formula & symmetry & case & functional & remark & result \\
\hline
DyCo12B6 (dysprosium cobalt boride) & #166 & - & r2SCAN & - & crystal density 8.39 g/cm3; ΔE vs. competing phases 25 meV atom⁻¹; D(E_F) 0.58 per eV per atom \\
Zn3BeS4 (zinc beryllium sulfide) & #160 & - & HSE06 & - & E_f -0.98 eV/atom \\
ScHfN2 (scandium hafnium nitride) & #194 & - & r2SCAN & - & crystal density 9.13 g/cm3; ΔE vs. competing phases 75 meV atom⁻¹; atomization energy per atom 7.05 eV/atom; D(E_F) 0.33 per eV per atom \\
KLi2As (potassium lithium arsenide) & #59 & bands: hse06, direction: fastest, kelvin: 300, field: 100, length: 50, screening: 0.128 & ensemble Monte Carlo (on r2SCAN's valleys corrected by HSE06, with an input set by hand) & with an input chosen by hand & electron ⟨v⟩ over the first 50 nm travelled at F = 100 kV/cm 1.10 10⁷ cm/s; electron mobility parallel to the electric field (Monte Carlo) 130 cm2/V·s \\
LiGd2RuO6 (lithium gadolinium ruthenium oxide) & #14 & - & r2SCAN & - & volume per atom 11.5 Å³ per atom \\
Hf3AlC2 MAX phase & - & - & Ziman's formula (on r2SCAN's electron-phonon coupling, with PBEsol's spin-orbit correction) & - & temperature coefficient of the phonon-limited resistivity at 300 K (r2SCAN, with any spin-orbit correction) 0.393 % per K \\
MnPt2 intermetallic & #141 & - & r2SCAN, from the optical spectrum & - & Drude plasma frequency 3.29 eV \\
La2MgGeO6 & R-3 & - & r2SCAN & - & phonon thermal conductivity κ_ph in the direction where it is highest, from the Boltzmann equation with r2SCAN at 300 K 3.69 W/m-K \\
Li3LaAs2 (lithium lanthanum arsenide) & #164 & - & ensemble Monte Carlo (on r2SCAN's valleys corrected by HSE06) & - & electron ⟨v⟩ over the first 50 nm travelled at F = 100 kV/cm 1.27 10⁷ cm/s; electron drift velocity under an applied field of 100 kV/cm 1.13 10⁷ cm/s \\
Al2C (aluminum carbide) & #194 & - & r2SCAN & - & volume per atom 13.1 Å³ per atom \\
rhombohedral zinc germanate & - & gap: own, wavelength: 589, thickness: 500 & r2SCAN with independent particles and r2SCAN's gap & - & difference in optical absorption threshold between polarizations 0.02 eV; optical absorption coefficient α at 589 nm 0.00 per μm; theoretical maximum solar cell efficiency for a film 500 nm thick 7.0 %; ion-clamped dielectric constant within the independent-particle approximation (IPA) 3.33 \\
Zr4Cu3 & I4/mmm & - & r2SCAN & - & volume per atom 18.2 Å³ per atom \\
ScNbRu2 intermetallic & #225 & - & r2SCAN & - & RMS Fermi velocity v_F,rms 6.35 10⁵ m/s; ω_p,a 2.82 eV; ω_p,b 2.82 eV; c-axis plasma frequency 2.82 eV \\
SrCa(O2)2 & C2 & - & r2SCANh & - & high-frequency dielectric constant 2.99; lowest optical phonon frequency at Γ 133 cm⁻¹; highest optical phonon frequency for q → 0 including the nonanalytic term 923 cm⁻¹ \\
NiMnSc2O6 & P21/c & - & r2SCAN & the magnetic order is undecided & magnetic moment 0.10 Bohr magnetons per atom \\
MnPtAl intermetallic & #194 & - & r2SCAN, with independent particles & - & Im(ñ) of the film at 365 nm 2.28; real part of the film's complex refractive index at 365 nm 2.11 \\
Mg2TiN2 (magnesium titanium nitride) & #164 & - & r2SCAN+rVV10 & - & K_0 130 GPa \\
BeAu2GeSe4 & I-4 & - & HSE06 & - & computed energy gap 0.59 eV \\
CuInSiTe4 & I-4 & - & HSE06 & - & computed energy gap 1.80 eV \\
TlPm3Te2 (thallium promethium telluride) & #15 & - & r2SCAN+rVV10 & - & crystal density 7.92 g/cm3; ΔE vs. competing phases 4 meV atom⁻¹; D(E_F) 0.26 per eV per atom \\
MnNi3Ge2 (manganese nickel germanide) & #194 & - & r2SCAN & - & shear modulus G 57 GPa; elastic modulus 152 GPa \\
Al2WO6 (aluminum tungsten oxide) & #162 & - & r2SCAN & - & K_0 270 GPa \\
LiMnVO4 (lithium manganese vanadium oxide) & #91 & - & r2SCAN+U & - & shear modulus G 55 GPa; elastic modulus 143 GPa \\
Sc4Ni4Ge7 (scandium nickel germanide) & #139 & (3 0 1) surface, NSP calculation & r2SCAN & - & vacuum work function 4.39 eV \\
YBiTe3 (yttrium bismuth telluride) & #160 & - & r2SCAN+rVV10 & - & a-axis lattice thermal conductivity at 300 K (r2SCAN, phonon BTE) 2.87 W/m-K; lattice thermal conductivity along the b axis at 300 K (BTE, r2SCAN) 2.87 W/m-K; c-axis κ_lat at 300 K from first-principles Boltzmann transport (r²SCAN) 0.94 W/m-K; Λ_50 at 300 K (phonon BTE, r2SCAN) 36.1 nm; isotope-pure κ_ph at T = 300 K, averaged over directions (BTE, r2SCAN) 2.24 W/m-K; fractional four-phonon contribution to the inverse lifetime of heat-carrying phonons at 300 K from Boltzmann transport theory at the r2SCAN level 6.9 % \\
Ag3Hg intermetallic & #194 & - & r2SCAN & - & electrical resistivity at 300 K 5.3 μΩ-cm \\
ScHf5Si4 (scandium hafnium silicide) & #83 & - & r2SCAN & - & K_0 141 GPa \\
BiScO3 & C2/c & - & an optimally tuned hybrid with spin-orbit coupling & - & computed energy gap 3.94 eV \\
Cd3ZnTe4 & P-43m & - & HSEsol & without LO-TO splitting & highest phonon wavenumber at q = 0 (without LO–TO splitting) 168 cm⁻¹ \\
TiTaMo & C2/m & - & r2SCAN & - & E_f -0.13 eV/atom \\
Li2BaTe2 (lithium barium telluride) & #164 & - & r2SCAN+rVV10 with independent particles and HSE06's gap, where absorption reaches 1 per μm & by direct transitions alone, 0.48 eV above the indirect gap & E(α = 1 μm⁻¹) 3.33 eV \\
CrAsS3 & #2 & - & r2SCAN+rVV10 & the magnetic order is undecided & max. atomic moment 2.70 μ_B; J_s 0.35 T; FM stabilisation energy against the most favourable competing order 0.0 meV per magnetic atom \\